Computed values

crystal  symmetry  case  method  remark  result
ordered Hf0.25Ti0.75As0.5P0.5  P3m1, no. 156  C_P (next to 6 Ti), site fraction 1/8  PBEsol  -  energy of substitution 1.42 eV
FePt(100) slab  C2/m, no. 12  8.6 Å thin film  vdW-DF2  doubtful: it includes the strain energy of another functional's geometry  surface energy per unit area 1.32 J/m²